DFT results

compound, system, theory, remark, result
amorphous In-Ga-Zn oxide (In:Ga:Zn = 2:3:1), "O atom (bonded to 1 In, 2 Ga and 1 Zn; 3.67 Å from the defect) at interstitial H (charge -1; as H on metal; nearest metals Ga at 1.9 Å, Ga at 2.0 Å, In at 2.0 Å, Zn at 2.6 Å and In at 3.3 Å)", HSE06 on r2SCAN geometries, such values missed their lab check; a learned potential made the glass; usually not the lowest form at this charge, quadrupole coupling C_Q of ¹⁷O 4.17 MHz
decomposition of SiH2Cl2* to SiHCl2* + H* over silicon-terminated tetragonal WSi2(112) with preadsorbed oxygen (14.5 atoms/nm²), 1.24 nm² surface supercell, RPBE//rev-vdW-DF2, "the layer has a lower arrangement that the search missed; the barrier may be too high, as the path starts above the reactants' lowest state; the surface itself rearranges; the layer rearranges into a higher form than its reference, and a lower one may exist; may include a further rebuilding of the surface", "energy of the transition state relative to the gas-phase reactant 3.15 eV; energy of the transition state less that on the clean surface, both relative to the gas 2.66 eV"
a single Pt adatom at a B step (with a triangular microfacet) of Pd(111), -, DFT-PBEsol, "the same calculation in r2SCAN+rVV10 missed its lab check on metal adatoms; the program warned about an electronic state; one such structure, met by chance", "adsorption energy from the free atom, once it has entered or rearranged the surface -6.013 eV"
gallium(III) nitride, "vacancy–As complex (v(N)–As(N)), net magnetization 1 μB (q = 0), 0 μB (q = -1)", hybrid DFT (HSE06), such energies were too low in their lab check, vertical photoionization energy (electron release from charge -1) 1.11 eV; vertical emission energy if radiative (hole capture at charge -1) 2.10 eV
the reaction (CH3)2NNH2* → N(CH3)2* + NH2* on Ru(0001) precovered with 1.3 dmbd per nm², "1.59 nm² cell, dmbd: 2,3-dimethylbutadiene", harmonic transition-state theory on optB88-vdW//rev-vdW-DF2, "the same calculation in rev-vdW-DF2 missed its lab check on clean surfaces' barriers; any barrier to entering the layer is left out; may be too fast, as any rise to the separated fragments isn't counted", "log10 of the reaction probability per collision from the gas (300 °C, if the layer doesn't block it) 0.0"
InGaZnO4 in the amorphous state, "reaction Zn-O + CH3OH → Zn-OCH3 + H-O of one molecule with one Zn-O bond, at one 1.97 Å bond picked for a low transition state, with the attacked Zn bonded to 4 O, and the leaving O to 2 Zn and 2 In at angles of 84°, 113° and 166° to the bond, at the transition state", r2SCAN+rVV10, a learned potential made the glass; other bonds change too; the highest of 2 saddles; a higher saddle may lie on the way, distance from the attacked Zn to the leaving O 2.11 Å; distance from the attacked Zn to the molecule's O 2.30 Å; distance from the molecule's O to the transferred H 1.00 Å; distance from the leaving O to the transferred H 1.79 Å
reaction Br2* → 2 Br* on Mo/Si-terminated tetragonal MoSi2(110), -, harmonic transition-state theory on rev-vdW-DF2, "this method missed its lab check on barriers; no saddle, as the path falls straight to the products; a reactant or product has no intact minimum", "log10 of the backward rate constant in s⁻¹ (300 °C, per site at unit coverages) -9.8"
h-boron nitride, "O–N complex (O(N)–N(B)), at the measured lattice, charge +1, Cs symmetry, atom: the defect's N, with 2 N as neighbours", DFT (r2SCAN), -, "single-atom (Einstein) wavenumber (stiffest axis, with all other atoms held) 977 cm-1; single-atom (Einstein) wavenumber (middle axis, with all other atoms held) 899 cm-1; single-atom (Einstein) wavenumber (softest axis, with all other atoms held) 528 cm-1"